{"formula": "monoclinic HfO2", "sg": "P21/c", "case": "lanthanum–aluminum defect pair (La(Hf)–Al(Hf)), charge -1, spin 1/2, about C1 symmetry, nucleus: Hf with 7 O at 2.02 to 2.30 Å, 3.59 Å from the atom with the most spin", "xc": "HSE", "remark": "this charge is never the stable one; the isotropic part lacks core polarization", "¹⁷⁷Hf Fermi contact hyperfine interaction [MHz]": -8.01, "¹⁷⁷Hf anisotropic hyperfine parameter b (A∥ = a + 2b) [MHz]": 0.70}